monoclinic Ca8GaGe2 [C2/m, monoclinic] by r2SCAN (remark: metallic, and in good metals electrons carry most of the heat) -> Pugh ratio (K/G) 1.70, vl 4.38 km s⁻¹, transverse speed of sound 2.51 km s⁻¹, Debye sound velocity vD 2.79 km s⁻¹, Debye temperature 266 K, minimum lattice thermal conductivity 0.54 W m⁻¹ K⁻¹
Hf3Co6Ga2 [Im-3m] by r2SCAN -> magnitude of the Co quadrupole coupling constant 19.0 MHz, frequency of the uppermost Co NQR line 4.01 MHz, gallium electric field gradient (Vzz) 6.78 ×10²¹ V/m², asymmetry parameter η of the Ga EFG tensor 0.00, magnitude of the Ga quadrupole coupling constant 28.0 MHz, frequency of the uppermost Ga NQR line 14.0 MHz
C14H10ClN3O4 [P-1] by r2SCAN+rVV10 -> DOS effective mass md* of the conduction band 13 mₑ, effective conduction band density of states (300 K) 1.2e+21 cm⁻³, splitting between the lowest and second-lowest conduction bands 0.10 eV, effective mass of holes 6.5 mₑ, hole density-of-states effective mass 9.0 mₑ, VB effective density of states at 300 K 6.8e+20 cm⁻³
monoclinic K2CoBr2Cl4 [C2/m, monoclinic] by r2SCAN+U+rVV10 -> chlorine electric field gradient (Vzz) 20.8 ×10²¹ V/m², asymmetry parameter η of the Cl EFG tensor 0.10, magnitude of the Cl quadrupole coupling constant 41.1 MHz, frequency of the uppermost Cl NQR line 20.6 MHz
monoclinic KAu(IO3)4 [C2, monoclinic] by r2SCAN -> enthalpy of formation -0.5 eV/atom
rhombohedral Y3MgAu4 [R-3m, rhombohedral] by r2SCAN -> enthalpy of formation -0.9 eV/atom
hexagonal ZrFe6Sn6 [P6/mmm, hexagonal] by r2SCAN -> magnitude of the Fe spin magnetic moment with spin-orbit coupling 2.71 μB
cubic VCr3 [Fm-3m, cubic] by r2SCAN -> 3d-projected electron count per V site in the occupied bands 3.9, occupied V 3d band centre relative to EF -1.35 eV, 3d-projected electron count per Cr site in the occupied bands 5.1, occupied Cr 3d band centre relative to EF -1.79 eV
Cs3In2Cl7 [I4/mmm] by r2SCAN+rVV10 -> g(EF) 0.16 per eV per atom
orthorhombic Sc6Fe2Zn [Immm, orthorhombic] by r2SCAN -> ρλ product along the least favorable axis 43.3 ×10⁻¹⁶ Ω m², transport spin polarization 18 %
monoclinic Ba5IrAg2 [C2/c, monoclinic] by r2SCAN -> PDOS(EF) of barium 5d orbitals per eV per atom of Ba 0.59, PDOS(EF) of iridium 5d orbitals per eV per atom of Ir 0.12, PDOS(EF) of silver 4d orbitals per eV per atom of Ag 0.015
Ba5Rh2Ag [I4/mcm] by r2SCAN -> enthalpy of formation -0.2 eV/atom
tetragonal Li2Ti2Ir2GaSi [P-4m2, tetragonal] by r2SCAN -> mean imaginary part of the interband dielectric function from 800 to 2500 nm 1.8
tetragonal La2AuAl7 [P4mm, tetragonal] by r2SCAN -> elastic constant C11 130 GPa, elastic constant C12 47.1 GPa, elastic constant C13 61.9 GPa, elastic constant C33 140 GPa, elastic constant C44 56.8 GPa, elastic constant C66 51.3 GPa
orthorhombic HfZrP2S2 [Imm2, orthorhombic] by r2SCAN -> bulk modulus B 123 GPa
orthorhombic Ta2NbRh [Ama2, orthorhombic] by r2SCAN -> average atomic basin volume of tantalum from Bader analysis 16.0 Å³, average atomic basin volume of niobium from Bader analysis 15.1 Å³, average atomic basin volume of rhodium from Bader analysis 20.9 Å³
rhombohedral Ca3Pt7Si2 [R-3m, rhombohedral] by r2SCAN -> g(EF) 0.33 per eV per atom
hexagonal YMgSi [P-62m, hexagonal] by r2SCAN -> shortest Mg–Si distance 2.79 Å, shortest Y–Si distance 2.95 Å
orthorhombic CsGdMnSe3 [Cmcm, orthorhombic] by r2SCAN+rVV10 -> shortest Mn–Se distance 2.48 Å, shortest Gd–Se distance 2.90 Å, shortest Cs–Se distance 3.61 Å
monoclinic Rb2IrH7 [C2/c, monoclinic] by r2SCAN -> energy above hull (E_hull) 8 meV/atom, cohesive energy per atom 2.86 eV/atom, density 4.06 g/cm³, formation energy E_f calculated with spin–orbit coupling (SOC) -0.364 eV/atom
cubic Ra2GdNpO6 [Fm-3m, cubic] by r2SCAN+U -> enthalpy of formation -3.4 eV/atom
orthorhombic VPd3Au2 [Cmmm, orthorhombic] by r2SCAN -> net magnetization 0.0 μB per atom
monoclinic NaNpN2 [C2/m, monoclinic] by r2SCAN -> bulk modulus B 81 GPa
monoclinic Ni3SnS4 [C2, monoclinic] by r2SCAN -> 3d-projected electron count per Ni site in the occupied bands 8.7, occupied Ni 3d band centre relative to EF -2.14 eV, 5s-projected electron count per Sn site in the occupied bands 1.3, occupied Sn 5s band centre relative to EF -8.53 eV, 5p-projected electron count per Sn site in the occupied bands 2.0, 3p-projected electron count per S site in the occupied bands 4.7